Computed values

formula & symmetry & case & experiment & method & remark & electron band mass [m0] \\
\hline
antiperovskite Ca3NBi & Pm-3m & - & - & DFT (PBE) & - & 0.15 \\
cristobalite-type BPO4 & - & +3% biaxial (100) strain at constant perpendicular cell length & - & DFT (r2SCAN) & - & 0.57 \\
MgZnO2 & P-4m2 & +0.8% biaxial strain in the (100) plane & - & DFT (PBEsol) & - & 0.26 \\
ordered Sn0.5Si0.5O2 & I-4, #82 & -3.6% [001] uniaxial strain, lateral dimensions fixed & - & DFT (r2SCAN) & - & 0.58 \\
CuAu-ordered Ga0.5Al0.5N & P-4m2, #115 & - & - & LAK & - & 0.27 \\
AlAs & - & +1.6% biaxial (111) strain at constant perpendicular cell length & unstrained AlAs (zincblende, F-43m): electron mass = 0.35 m_e (X minimum) & DFT (PBE) & - & 0.33 \\
3C-SiC & F-43m, #216 & (110)-plane biaxial strain: +3% & unstrained SiC (zincblende, F-43m): electron mass = 0.31 m_e & DFT (LDA) & - & 0.29 \\
GaAl2P2As & I-4m2, #119 & - & - & DFT (PBEsol) & doubtful & 0.33 \\
calcite CaCO3 & R-3c, #167 & - & - & PBE+D3 & doubtful & 2.23 \\
GaBAsSb & R3m, #160 & - & - & DFT (PBEsol) & - & 0.29 \\
In2AlPAs2 & I-4m2 & - & - & DFT (r2SCAN) & - & 0.08 \\
KI & Fm-3m, #225 & - & electron mass = 0.536 m_e (polaron mass, cyclotron resonance) & DFT (PBE) & - & 0.34 \\
LiBaAs & P-6m2, #187 & at p = 1.5 GPa & - & WC & - & 0.11 \\
BaCuSF & P4/nmm, #129 & - & - & DFT (LDA) & - & 0.48 \\
LiYS2 & R-3m & on the lattice of LiYSe2 & - & DFT (LDA) & - & 0.52 \\
InI & Cmcm, #63 & at p = 4 GPa & - & DFT (LDA) & doubtful: the gap is so narrow that the bands may be inverted & 0.12 \\